Calculated properties

1. BN (F-43m), O_i, μi = μi(pure element) for every species: HSE (remark: a lower state may be missing; not checked against measurements) defect formation energy E^f for a mid-gap Fermi level 6.39 eV, lowest-formation-energy charge state at midgap 0.00 e, E_form at the VBM (q = +1) 5.02 eV, E_form at the VBM (q = 0) 6.39 eV, E_form at the VBM (q = -2) 17.64 eV
2. Nb (Im-3m), tensile loading in the [100] direction, uniaxial stress state: GGA-PBEsol true axial stress σt under 1% tensile strain 1.81 GPa, true axial stress σt under 2.5% tensile strain 4.33 GPa, true axial stress σt under 5% tensile strain 7.99 GPa
3. addition of H2O to aqueous [Sb(OH)3] with loss of H⁺ to form [Sb(OH)4]⁻: DLPNO-CCSD(T)/CBS//B3LYP-D4 plus ωB97M-V/SMD solvation with no outer waters and a literature proton hydration energy (remark: the same calculation in ωB97M-V/SMD missed its lab check; the method's mean absolute error on like measurements is 4.4 log units) pK_a at 25 °C 18.7
4. In-Ga-Zn oxide (amorphous, 2:1:2 metal atomic ratio), O atom (bonded to 1 Ga and 2 Zn; 3.28 Å from the defect) at interstitial H (charge -1; as a hydroxyl; nearest metals Ga at 2.5 Å, Ga at 2.6 Å, Zn at 2.7 Å, Zn at 2.7 Å and Zn at 3.0 Å): r²SCAN (remark: not checked against measurements; a learned potential made the glass; it may ionize in a larger cell; metals trap two of the electrons, and in HSE06 such forms are almost never as stable as charge +1; includes a lasting rearrangement of the glass; without the cell's charged background, about 0.2 eV higher per unit of positive charge; with the core hole its sign may differ) initial-state oxygen 1s core-electron binding energy minus its mean value in the film without defects -0.47 eV, initial-state O 1s core-level shift (CLS) from the same atom's binding energy in the pristine structure -0.28 eV
5. In-Ga-Zn oxide (amorphous, 1:3:6 metal atomic ratio), O atom (neighbours Zn at 1.85 Å (which has 3 O), Zn at 1.97 Å (5 O), In at 2.08 Å (4 O); 2.81 Å from the defect) at an O vacancy holding one H (charge +1; as H on metal; the missing O was bonded to 1 In, 1 Ga and 2 Zn; nearest metals Ga at 1.9 Å, Zn at 2.0 Å, Zn at 2.4 Å, In at 2.8 Å and Zn at 3.6 Å): r²SCAN (remark: not checked against measurements; a learned potential made the glass; without the cell's charged background, about 0.2 eV higher per unit of positive charge; with the core hole its sign may differ) initial-state oxygen 1s core-electron binding energy minus its mean value in the film without defects -0.22 eV, initial-state O 1s core-level shift (CLS) from the same atom's binding energy in the pristine structure 0.46 eV
6. Pt2Si (I4/mmm), random distribution of Pt on the Si sublattice, 18% of Si sites, equivalent to 6.1 per 100 total lattice sites: GGA-PBEsol (remark: even the perfect host changes shape in PBEsol, so it may not keep this structure; a cell changed shape, which a film might not allow) minimum Si–Si nearest-neighbor distance 3.74 Å, shortest Si–Pt distance 2.29 Å, minimum Pt–Pt nearest-neighbor distance 2.53 Å
7. gas-phase ion-pair formation e⁻ + ZrCl2(OiPr) → ZrCl2⁻ + OiPr⁺ (rearranged) + e⁻: r2SCAN-D4//ωB97X-D3(BJ) (remark: not checked against measurements) thermochemical threshold at 0 K 9.55 eV
8. amorphous InGaZnO4 of low density (5.53 g/cm³), In atom (bonded to 5 O; 2.84 Å from the defect) at interstitial H (charge +1; as a hydroxyl; nearest metals Ga at 2.3 Å, In at 2.8 Å, In at 2.9 Å, In at 3.2 Å and In at 3.3 Å): HSE06 on r2SCAN geometries (remark: such values missed their lab check, which had only other elements; a learned potential made the glass; the sign means little, as η is near 1) ¹¹⁵In quadrupolar coupling constant C_Q 118 MHz
9. SrIrP (P213), r2SCAN structure: PBEsol + Boltzmann transport with a constant mean free path (remark: not checked against measurements) [ρ(B) − ρ(0)]/ρ(0) (orbital, B ⊥ J, mean of three axes, Bλ = 100 T nm) 0.79 %, [ρ(B) − ρ(0)]/ρ(0) (orbital, B ⊥ J, mean of three axes, Bλ = 1000 T nm) 41 %, orbital contribution to the longitudinal magnetoresistance at Bλ = 100 T nm, averaged over x, y and z 0.34 %, orbital contribution to the longitudinal magnetoresistance at Bλ = 1000 T nm, averaged over x, y and z 10 %
10. F at the Σ3(112)[1-10] symmetric tilt GB in fcc Rh, dopant on Rh site, 5.65 dopant atoms/nm²: LAK + Landauer transport (remark: the same calculation in r2SCAN missed its lab check on pure metals' clean boundaries; may not be converged) change in specific resistance relative to the clean grain boundary 0.274 fΩ m², RA product 0.622 fΩ m², average probability of electron reflection 59.2 %, Landauer conductance divided by cross-sectional area 0.9519 ×10¹⁵ S/m²
11. (-111)-oriented monoclinic HfO2 after surface hydroxylation (2.3 × 10¹⁴ terminal and 2.3 × 10¹⁴ bridging OH groups/cm²), Ru atom (bonded to 10 C) of intact adsorbed (2,4-dimethylpentadienyl)(ethylcyclopentadienyl)ruthenium, coverage = 0.76/nm2: r2SCAN ΔSCF on r2SCAN+rVV10 geometries (remark: its lab check passed, but had no case like this; its calibration, in a metal, may not carry over; less sure for a transition metal in a compound) Ru 3d5/2 binding energy (referenced to the vacuum level of the adsorbate-free surface, calibrated to one measured line) 285.62 eV
12. InP(100)-(2×2), ending in P dimers with one H each, etch step *In + *PH2 + HF(g) → *In-F + PH3(g) (HF turning PH2 into PH3; once the site has reacted with 1 HF), surface unit cell of 1.39 nm²: RPBE//r2SCAN+rVV10 (remark: not checked against measurements; a spin crossing wasn't calculated; the product is barely a minimum) transition-state energy relative to the adsorbed products 0.05 eV
13. bare GaAs(001)-c(4×4) (β structure), neutral Si atom on Ga's site, surface cell area 1.28 nm²: RPBE//r2SCAN+rVV10 (remark: r2SCAN+rVV10 missed its lab check) segregation energy from the ninth atomic layer to the third atomic layer (negative if favourable) -0.69 eV, segregation energy from the ninth atomic layer to the fifth atomic layer (negative if favourable) -0.26 eV, segregation energy from the ninth atomic layer to the seventh atomic layer (negative if favourable) -0.12 eV
14. a-SiO2 terminated by OH at an areal density of 4.1 nm⁻², loss peak (mostly the O-H stretch of hydrogen-bonded OH bonded to Si) in the infrared difference spectrum (after less before, reacting groups only, field normal to the surface, 20 cm-1 line width) of the step O-H* + O-SiH3* → (O)2SiH2* + H2 (earlier: SiH3(NiPr2) binds at O-H and loses NiPr2 as HNiPr2), 1.5 nm² supercell: r2SCAN+rVV10 (remark: such values missed their lab check in r2SCAN+rVV10; one small patch, and a learned potential made the glass; the product may have lower forms) ν̃_harm 3684 cm⁻¹
15. Hf(OiPr)4 adsorbed on TiN(111), with a full layer of NH in the places of the next N, molecular adsorption, coverage 0.68 nm⁻²: r2SCAN+rVV10 (remark: not checked against measurements; an idealized termination; counts from the monomer, though the vapour can be largely dimers) energy of adsorption, negative when adsorption is favorable -1.52 eV
16. electron-induced dipolar dissociation of gaseous C2H5Br into H⁻ and CH3CHBr⁺, parent molecule: bromoethane: B2GP-PLYP-D3(BJ)//ωB97X-D3(BJ) (remark: not checked against measurements) thermochemical threshold at 0 K 11.32 eV